Calculated properties

Compound; Space group; Theory; Result
rutile (titanium dioxide); -; DFT-LDA; lowest optical phonon at the zone centre (negative if imaginary) 95.85 cm⁻¹
SrCePdO4; I4mm; SevenNet-l3i5 (machine-learned potential); volume 15 Å³/atom
Na2Co2C3O9; Amm2; PBE+U; largest spin moment on one atom 2.700 μB
ScGaN2; P3m1; SevenNet-0 (machine-learned potential); lowest optical phonon at the zone centre (negative if imaginary) 133.4 cm⁻¹